DFT results

r2SCAN+rVV10 predicts that rhombohedral K₂TlScBr₆ [R3] has an n-type DOS effective mass of 5.0 m0, an effective density of states at the conduction band edge at 300 K of 2.8e+20 per cm³, an E_CB2 − E_CB1 of 0.03 eV, a mh* of 2.3 m0, a density of states effective mass of holes of 3.5 m0 and an effective density of states for holes at T = 300 K of 1.7e+20 per cm³.
r2SCAN+rVV10 predicts that monoclinic Cs₂SnTeS₂ [C2/m] has an n-type DOS effective mass of 0.72 m0, an effective density of states at the conduction band edge at 300 K of 1.5e+19 per cm³, an E_CB2 − E_CB1 of 0.30 eV, a mh* of 1.2 m0, a density of states effective mass of holes of 1.6 m0 and an effective density of states for holes at T = 300 K of 4.9e+19 per cm³.
r2SCAN+U predicts that tetragonal Fr₂WF₆ [I4/mmm] has an n-type DOS effective mass of 8.7 m0, an effective density of states at the conduction band edge at 300 K of 6.4e+20 per cm³, a gap to the next-higher conduction band in the same spin channel of 1.45 eV, an energy offset to the CBM of the other spin channel of 1.01 eV, a density of states effective mass of holes of 30 m0 and an effective density of states for holes at T = 300 K of 4.1e+21 per cm³.
r2SCAN predicts that TlCrAsO6 [C2] has an n-type DOS effective mass of 2.5 m0, an effective density of states at the conduction band edge at 300 K of 9.8e+19 per cm³, a gap to the next-higher conduction band in the same spin channel of 0.84 eV, an energy offset to the CBM of the other spin channel of 0.38 eV, a mh* of 2.3 m0 and a density of states effective mass of holes of 1.6 m0.
r2SCAN+rVV10 predicts that alpha-Hg3S2Cl2 [I213] has an n-type DOS effective mass of 0.36 m0, an effective density of states at the conduction band edge at 300 K of 5.4e+18 per cm³, an E_CB2 − E_CB1 of 0.78 eV, a mh* of 2.4 m0, a density of states effective mass of holes of 9.1 m0 and an effective density of states for holes at T = 300 K of 6.9e+20 per cm³.
r2SCAN gives CsMgInF6 [Imma] an n-type DOS effective mass of 0.63 m0, an effective density of states at the conduction band edge at 300 K of 1.3e+19 per cm³, an E_CB2 − E_CB1 of 2.42 eV, a mh* of 9.5 m0, a density of states effective mass of holes of 11 m0 and an effective density of states for holes at T = 300 K of 9.7e+20 per cm³.
r2SCAN predicts that monoclinic Li₂Cr₂O₇·2H₂O [C2/c] has an n-type DOS effective mass of 5.0 m0, an effective density of states at the conduction band edge at 300 K of 2.8e+20 per cm³, an E_CB2 − E_CB1 of 0.00 eV, a mh* of 9.2 m0, a density of states effective mass of holes of 7.1 m0 and an effective density of states for holes at T = 300 K of 4.8e+20 per cm³.
r2SCAN gives monoclinic BaTa(BF₄)F₆ [P2/c] an n-type DOS effective mass of 30 m0, an effective density of states at the conduction band edge at 300 K of 4.1e+21 per cm³, an E_CB2 − E_CB1 of 0.00 eV, a density of states effective mass of holes of 36 m0, an effective density of states for holes at T = 300 K of 5.4e+21 per cm³ and an energy separation ΔE to the next valence band of 0.00 eV.
r2SCAN gives hilgardite-type Ca₂B₅O₉Br an n-type DOS effective mass of 0.63 m0, an effective density of states at the conduction band edge at 300 K of 1.3e+19 per cm³, an E_CB2 − E_CB1 of 0.36 eV, a mh* of 7.0 m0, a density of states effective mass of holes of 6.5 m0 and an effective density of states for holes at T = 300 K of 4.1e+20 per cm³.
r2SCAN+U predicts that trigonal BiCo(PO₄)₂ [P3̄m1] has an n-type DOS effective mass of 5.2 m0, an effective density of states at the conduction band edge at 300 K of 2.9e+20 per cm³, a gap to the next-higher conduction band in the same spin channel of 0.08 eV, a mh* of 3.6 m0, a density of states effective mass of holes of 5.8 m0 and an effective density of states for holes at T = 300 K of 3.5e+20 per cm³.
r2SCAN predicts that SrPb2UO8 [Cmmm] has an n-type DOS effective mass of 1.5 m0, an effective density of states at the conduction band edge at 300 K of 4.5e+19 per cm³, an E_CB2 − E_CB1 of 0.62 eV, a mh* of 1.2 m0, a density of states effective mass of holes of 6.1 m0 and an effective density of states for holes at T = 300 K of 3.8e+20 per cm³.
r2SCAN gives orthorhombic BaSrY₄Cu₂O₁₀ [Pmc2₁] an n-type DOS effective mass of 14 m0, an effective density of states at the conduction band edge at 300 K of 1.3e+21 per cm³, a gap to the next-higher conduction band in the same spin channel of 0.00 eV, a mh* of 20 m0, a density of states effective mass of holes of 16 m0 and an effective density of states for holes at T = 300 K of 1.5e+21 per cm³.
r2SCAN gives trigonal Cs₂TmLuO₄ [P3̄m1] an n-type DOS effective mass of 1.2 m0, an effective density of states at the conduction band edge at 300 K of 3.2e+19 per cm³, an E_CB2 − E_CB1 of 0.29 eV, a mh* of 2.8 m0, a density of states effective mass of holes of 2.7 m0 and an effective density of states for holes at T = 300 K of 1.1e+20 per cm³.
r2SCAN gives triclinic Bi₂Mo₂O₇(TeO₃)₂ [P1̄] an n-type DOS effective mass of 8.2 m0, an effective density of states at the conduction band edge at 300 K of 5.9e+20 per cm³, an E_CB2 − E_CB1 of 0.00 eV, a mh* of 5.3 m0, a density of states effective mass of holes of 6.4 m0 and an effective density of states for holes at T = 300 K of 4.1e+20 per cm³.
r2SCAN gives tetragonal ZnGaAlSe₄ [I4̄] an n-type DOS effective mass of 0.20 m0, an effective density of states at the conduction band edge at 300 K of 2.3e+18 per cm³, an E_CB2 − E_CB1 of 0.58 eV, a mh* of 0.91 m0, a density of states effective mass of holes of 2.7 m0 and an effective density of states for holes at T = 300 K of 1.1e+20 per cm³.
r2SCAN+U+rVV10 predicts that trigonal KVAsI₆ [P312] has an n-type DOS effective mass of 3.8 m0, an effective density of states at the conduction band edge at 300 K of 1.9e+20 per cm³, a gap to the next-higher conduction band in the same spin channel of 0.01 eV, a mh* of 7.9 m0, a density of states effective mass of holes of 9.1 m0 and an effective density of states for holes at T = 300 K of 6.9e+20 per cm³.